Computed values

The reaction O-SiH3* + glycol → O-SiH2(OCH2CH2OH)* + H2 (co-reactant's ligand exchange; following O-H* + SiH3(NiPr2) → O-SiH3* + HNiPr2; the grafted Si is bonded to one O of the surface) on (101) surface of α-cristobalite SiO2 with 4.9 Q³ silanols per nm² (A_cell = 1.63 nm²) was studied in HSE06-D3(BJ)//r2SCAN+rVV10 with a CCSD(T) cluster correction (remark: not checked against measurements), where its E(pre-reaction complex) − E(surface) − E(gas-phase reactant) equals -0.99 eV, its E_rxn (non-interacting reactants to non-interacting products) equals -1.49 eV, its reaction energy from isolated reactants to adsorbed products (before desorption) equals -1.54 eV and its desorption energy of the gas-phase product equals 0.05 eV.